Computed values

rutile SnO2 (P42/mnm), Cd on Sn's site, charge 0, spin 1, about D2h symmetry, nucleus: Sn with 6 O at 2.05 to 2.07 Å, 2.05 Å from the atom with the most spin, mean of 8 alike | r2SCAN on HSE06 geometries (remark: the isotropic part lacks core polarization) | ¹¹⁹Sn isotropic hyperfine parameter: 73.9 MHz | anisotropic part (A∥ − a)/2 of the ¹¹⁹Sn hyperfine interaction: -1.21 MHz